DFT results

An In atom (bonded to 5 O at 2.07 to 2.21 Å) in a-InGaZnO4 (cooling rate 3 K/ps) (pristine, quenched model 3) was studied in HSE06 on r2SCAN geometries (remark: such values missed their lab check, which had only other elements; a learned potential made the glass), where its quadrupole coupling C_Q of ¹¹⁵In equals 228 MHz.